Calculated properties

Formula  Symmetry  Case  Method  Remark  Result
CO on fluorinated MgO(111) with bridging F at a surface density of 13.1 nm⁻²  -  coverage 1.09 per nm², intact  r²SCAN+rVV10  -  shortest nonbonded distance from adsorbate C to surface Mg 3.79 Å; largest change in C-O bond length on adsorption 0.000 Å
gaseous Pd(OH)2  -  name: dihydroxopalladium  G0W0@ωB97X-D3(BJ)//ωB97X-D3(BJ)  not checked against measurements  binding energy of occupied level 1 (counted from the highest, with levels of like energy grouped) 10.0 eV; binding energy of occupied level 2 (counted from the highest, with levels of like energy grouped) 10.2 eV; binding energy of occupied level 3 (counted from the highest, with levels of like energy grouped) 10.4 eV; binding energy of occupied level 4 (counted from the highest, with levels of like energy grouped) 10.6 eV; binding energy of occupied level 5 (counted from the highest, with levels of like energy grouped) 11.2 eV; binding energy of occupied level 6 (counted from the highest, with levels of like energy grouped) 11.2 eV
bare GaN(10-10)  -  C atom (bonded to O and 2 C) of intact adsorbed hexafluoroacetylacetone (enol), coverage 1.01 per nm²  r²SCAN+rVV10  at best metastable, as a reacted form is lower  bond length C-O 1.26 Å; shortest bond length C-C 1.41 Å; longest bond length C-C 1.55 Å; height above the adsorbate-free surface's top heavy atom 2.2 Å
F on O's site in amorphous InGaZnO4 of low density (5.53 g/cm³)  -  at an O site originally bonded to Zn at 1.82 Å, Ga at 1.90 Å, In at 2.21 Å, In at 2.49 Å  r²SCAN  a learned potential made the glass; not checked against measurements; one site in one model  Fermi level, counted upwards from the conduction band minimum, at which the ion takes two electrons and parts into a neutral O vacancy and a distant ion (charge +1) 0.45 eV
(-111) facet of monoclinic HfO2 hydroxylated to 2.3 terminal and 2.3 bridging OH sites per nm²  -  band of the bend of OH bonded to two Hf (mixed with the Hf-O stretch of OH bonded to two Hf; the 4th highest in wavenumber of 4 such; one mode per cell) at the reacting site after the step O-H* + O-Hf(OH)3* → (O)2Hf(OH)2* + H2O (earlier: HfCl4 binds at O-H and loses Cl as HCl, then H2O replaces the grafted group's Cl with OH, releasing HCl (three times)), 1.3 nm² cell  r²SCAN+rVV10  not checked against measurements; the product may have lower forms; less sure, as it couples to atoms that were held  infrared intensity (per cell, field normal to the surface) 11 km/mol
zinc-blende GaP  F-43m  N on P's site next to O on P's site, charge 0, spin 1/2, about Cs symmetry, nucleus: N with 4 Ga at 2.02 to 2.05 Å, part of the defect, 2.05 Å from the atom with the most spin  r²SCAN on HSE06 geometries  in a test radical the isotropic part was over 25% off the all-electron value  isotropic ¹⁴N hyperfine coupling a 38.4 MHz; axial ¹⁴N hyperfine coupling b (A∥ = a + 2b) 3.21 MHz
reaction Si2H6(a) + Cl(a) → SiH3SiH2(a) + HCl(a) on Si-terminated (112) tetragonal MoSi2 precovered to 8.1 Cl per nm²  -  1.24 nm² cell  harmonic transition-state theory on RPBE//rev-vdW-DF2  the surface itself rearranges; the layer has a lower arrangement that the search missed; the barrier may be too high, as the path starts above the reactants' lowest state; the layer rearranges into a higher form than its reference, and a lower one may exist; may include a further rebuilding of the surface  log10 of the forward rate constant in s⁻¹ (200 °C, per site at unit coverages) -12.1; log10 of the forward rate constant in s⁻¹ (300 °C, per site at unit coverages) -7.9; log10 of the forward rate constant in s⁻¹ (400 °C, per site at unit coverages) -4.9
HfAl2O5 in the amorphous state  -  reaction Al-O + H2 → Al-H + H-O of one molecule with one Al-O bond, lowest found in a search over such bonds  rev-vdW-DF2 on r²SCAN+rVV10 geometries  barely checked against measurements; a learned potential made the glass; probably about 0.2 eV too low, to judge by coupled cluster on molecules; the search is unsure in glasses with a metal; includes a lasting rearrangement of the glass  transition-state energy (relative to the free gas and the empty glass) 0.97 eV
TaN  P-62m  Os-for-Ta substitution, the lowest of the inequivalent sites, rich limits set by the pure elements or spontaneous vacancies, ignoring other compounds  r²SCAN  not checked against measurements; may not be converged with the cell's size  solution energy (Ta-rich, Os from bulk Os) 4.14 eV; solution energy (N-rich, Os from bulk Os) 1.44 eV
NiAl  Pm-3m  Sc-for-Ni substitution  PBEsol on r²SCAN geometries  not checked against measurements  solution energy (against bulk Sc and bulk Ni) 2.14 eV
Si(100)(2×1) with H–Si–Si–H dimers after taking up 5.1 × 10¹⁴ HF/cm²  -  recoil ejection of SiF3 from the surface, kick along the outward normal to the group SiF3 as a whole, which has 1 Si-Si bond to the surface and whose Si lies 1.48 Å below the highest atom, 1.18 nm² cell at 0 K, one trajectory after a recoil of 5.412 eV  r²SCAN molecular dynamics  -  force pulling the SiF3 back (at 298.3 fs) 0.00 eV/Å; force pulling the SiF3 back (at 430.3 fs) -0.10 eV/Å
alpha-Al2O3  -  defect pair of a Ga-for-Al substitution and a C-for-O substitution, charge +1, spin 1/2, about C1 symmetry, nucleus: Al with 5 O at 1.87 to 2.01 Å and 1 C at 1.94 Å, 1.94 Å from the atom with the most spin  HSE  this charge is never the stable one  quadrupole coupling eQVzz/h of ²⁷Al -12.5 MHz; field-gradient asymmetry η 0.31; net spin on the atom (in its Voronoi cell) 0.000 electrons; net s spin on the atom (in its PAW sphere) -0.004 electrons; net p spin on the atom (in its PAW sphere) -0.004 electrons; net d spin on the atom (in its PAW sphere) 0.002 electrons
HCHO on Ir(111) with 2.9 preadsorbed PF3 per nm²  -  1.03 nm² cell  optB88-vdW//rev-vdW-DF2  the same calculation in rev-vdW-DF2 missed its lab check on clean surfaces; an adsorbed state may be short-lived  change in adsorption energy from the clean surface (positive if weaker) -0.04 eV
ZrSi2  Cmcm  interstitial F, under 1 bar of F2, if no compound forms  r²SCAN+rVV10 on rescaled r²SCAN geometries  not checked against measurements; beyond the dilute limit, so only a formal value  log10 of the solubility in F atoms per host atom (100 °C) 8.2; log10 of the solubility in F atoms per host atom (400 °C) 2.5; log10 of the solubility in F atoms per host atom (800 °C) 0.0
interstitial W in amorphous HfAl2O5  -  charge +3, Fermi level at mid-gap, mean over cells' lowest sites  r²SCAN  not checked against measurements; a learned potential made the glass  solution energy (against bulk W) 2.72 eV; solution energy (against a free W atom) -5.20 eV
In(CH3)3 adsorbed on the clean TiC(100) surface  -  coverage 0.82 per nm², intact  r²SCAN+rVV10  at best metastable, as a reacted form is lower in r2SCAN+rVV10  deformation energy of the surface 0.08 eV; deformation energy of the adsorbate 0.42 eV; interaction energy of the deformed adsorbate and surface -1.96 eV; nonlocal dispersion term of the adsorption energy -0.52 eV
gaseous NiS  -  name: nickel monosulfide  binary-encounter-Bethe (BEB) theory on Hartree-Fock orbitals with an ωB97M-V threshold  not checked against measurements  total electron-impact ionization cross section at 10 eV 0.301 Å²; total electron-impact ionization cross section at 12 eV 1.04 Å²; total electron-impact ionization cross section at 15 eV 2.15 Å²
fcc Ni  -  Ni-vacancy-assisted migration of Ni-site Mo, path: the lowest for long-range travel  GGA-PBEsol  a rival form or path lies close; the same calculation in RPBE missed its lab check  migration volume (positive if pressure raises the barrier) -0.3 Å³; slope of the migration barrier with tensile biaxial strain in the (111) plane (minimum over orientations) -22 meV/%; slope of the migration barrier with tensile biaxial strain in the (111) plane (maximum over orientations) 33 meV/%; slope of the migration barrier with tensile strain under uniaxial stress along [100] (minimum over orientations) -75 meV/%; slope of the migration barrier with tensile strain under uniaxial stress along [100] (maximum over orientations) 39 meV/%
monoclinic ZrO2  -  defect pair of a Sr-for-Zr substitution and a N-for-O substitution, charge +3, at a 3-fold site of O, C1 symmetry, local vibrational mode: the highest of 2  r²SCAN  its lab check passed, but had no case like this  isotope shift of the harmonic wavenumber (¹⁵N in place of ¹⁴N at the defect's N) -23.5 cm-1; isotope shift of the harmonic wavenumber (¹⁸O in place of ¹⁶O at an O 1.27 Å from the defect's N) -18.3 cm-1
pristine AlN(10-10)  -  N atom (in C9H17N2Zr; bonded to 2 C and Zr, and to Al of the surface; one of 2 alike) of reacted ZrCp(NMe2)3 (split into C9H17N2Zr (on Al and N) and C2H6N (on Al)), coverage 0.59 per nm²  PBEsol ΔSCF on r²SCAN+rVV10 geometries  not checked against measurements; other products may be lower  core-level N 1s binding-energy shift (relative to N bonded to 2 C and Zr in gaseous ZrCp(NMe2)3, a mean over 3 such atoms) 0.84 eV
diamond(111), with one H on each top C atom, after adsorbing 1.1 HF per nm²  -  0.88 nm² cell  r²SCAN+rVV10  a rebuilt layer, which a real surface needn't reach; this coverage is unstable against its neighbours, or a lower structure was missed  mean Bader charge (added F bonded to 1 C) -0.67 e; mean F-C bond length (added F bonded to 1 C) 1.448 Å
WSi2  I4/mmm  0.2 at.% excess W  RPBE + transition-state theory with r²SCAN vibrations  the same calculation in r2SCAN missed its lab check on diffusion in compounds; a lower path may exist; may not be converged with the cell's size  Arrhenius activation energy at 300 °C of the net-transport (not tracer) diffusivity of W (along c) 3.11 eV; log10 of the net-transport (not tracer) diffusivity of W in cm²/s at 100 °C (along c) -45.8; log10 of the net-transport (not tracer) diffusivity of W in cm²/s at 300 °C (along c) -31.1; log10 of the net-transport (not tracer) diffusivity of W in cm²/s at 400 °C (along c) -27.1
clean Si(001)-(2×1) with its surface layer replaced by Ge  -  reaction Al (second layer) + Ge (top layer) → Al (top layer) + Ge (second layer) (direct exchange between the top two layers; the two bonded atoms swap places directly, with no adatom or vacancy to help), 2.36 nm² cell  transition-state theory on HSE06-D3(BJ)//r²SCAN+rVV10  not checked against measurements; its electronic state is in doubt; the reference surface relaxed to a lower form  log10 of the rate constant of crossing the barrier in s⁻¹ (400 °C) 4.3; log10 of the rate constant of crossing the barrier in s⁻¹ (600 °C) 6.5; log10 of the rate constant of crossing the barrier in s⁻¹ (800 °C) 7.8; log10 of the rate constant of crossing the barrier in s⁻¹ (1000 °C) 8.8
CH3NHCCH adsorbed on Al/Cu-terminated θ-CuAl2(101)  -  -  r²SCAN+rVV10//rev-vdW-DF2  the same calculation in rev-vdW-DF2 missed its lab check on binding energies  harmonic free energy of adsorption at 10 Pa (200 °C) -1.44 eV; harmonic free energy of adsorption at 10 Pa (300 °C) -1.15 eV; harmonic free energy of adsorption at 10 Pa (400 °C) -0.86 eV
polar orthorhombic (Pca21) ZrO2 with C on 1.56% of the anion sites and compensating vacancies on 1.56% of the O sites  -  stress-free, Zr32CO62 cell, lowest unconstrained path found for polarization reversal in 32 formula units  r²SCAN+rVV10  not checked against measurements; its saddle is one of uniform reversal  switching barrier 15.5 meV per formula unit
a-Ga-Zn-O (cation ratio Ga:Zn = 1:5)  -  O atom (bonded to 4 Zn; 3.30 Å from the defect) at an O vacancy (charge 0; the missing O was bonded to 4 Zn; nearest metals Zn at 1.5 Å, Zn at 1.5 Å, Zn at 1.9 Å, Zn at 2.4 Å and Zn at 3.4 Å)  HSE06 on r²SCAN geometries  such values missed their lab check; a learned potential made the glass  quadrupole coupling C_Q of ¹⁷O 2.58 MHz
antiparallel-stacked HfS2 bilayer (interlayer sliding, AbC AcB → AbC BaC)  -  under a vertical pressure of 4 GPa, sites lettered from the bottom, anions in capitals  rev-vdW-DF2  not checked against measurements; this method probably binds layers somewhat too strongly  sliding barrier 33.19 meV per unit cell; sliding barrier per area 2.929 meV/Å²
the aqueous oxidation of the Si-Si bond of SiHF2-SiH3 (a cluster model of silicon) by H2O2 with NH3  -  3 further explicit waters, etchant at 1 mol/L, its parts already together, multistep oxidation  ωB97M-V/C-PCM//B3LYP-D4  this method missed its lab check; the change with temperature is unreliable  log10 of the Eyring rate per bond in s⁻¹ (80 °C, 1 mol/L of preassociated etchant) 6.6
substrate-free Hf0.5Zr0.5O2 film with a thickness of 6 cation layers, cut parallel to the (111) plane of the polar Pca21 crystal  -  polar axis c, Hf and Zr in alternate planes, with 1 × (OH⁻ added on the positive face and H⁺ added on the negative face), doped with 2 N for O and 1 O vacancy per 45 Å² cell, dopants in the middle layers  PBEsol on r²SCAN+rVV10 geometries  not checked against measurements; sensitive to the arrangement of H; its sign can depend on which middle layer the dopants took  change on doping in the vacuum-level step (polarization's positive face minus polarization's negative face) 0.10 eV
H/Ge(110) surface, H-covered everywhere but the reaction site  -  reaction GeCl2(g) → GeCl2* (addition to dangling bonds; the Ge atom bridges the two sites) at two bonded surface atoms (bare Ge and bare Ge), 1.36 nm² cell  transition-state theory on rev-vdW-DF2//r²SCAN+rVV10  r2SCAN+rVV10 missed its lab check on barriers; a barrierless path may exist; a lower path may exist  log10 of the rate of crossing the barrier in s⁻¹ (from the gas at 1 Torr, per free site, 400 °C) 4.1; log10 of the rate of crossing the barrier in s⁻¹ (from the gas at 1 Torr, per free site, 500 °C) 3.8; log10 of the rate constant of crossing the barrier in s⁻¹ (from the adsorbed state, 300 °C) 10.1; log10 of the rate constant of crossing the barrier in s⁻¹ (from the adsorbed state, 400 °C) 10.4; log10 of the rate constant of crossing the barrier in s⁻¹ (from the adsorbed state, 500 °C) 10.7
Ga2O3 in the amorphous state  -  O atom (bonded to 3 Ga at 1.88 to 1.94 Å) (the higher in coupling of 2 such), defect-free, quenched sample 7  LAK on r²SCAN geometries  such values missed their lab check; a learned potential made the glass  quadrupole coupling C_Q of ¹⁷O 6.48 MHz
clean Ta(110) surface  -  F atom (bonded to 3 Ta of the surface; one of 2 alike) of reacted WF6 (split into F4W (on Ta) and 2 × F (on Ta)), coverage 0.81 per nm²  RPBE ΔSCF on r²SCAN+rVV10 geometries  its lab check passed, but had no case like this; other products may be lower  core-level F 1s binding energy (from the Fermi level, calibrated to one measured line) 685.35 eV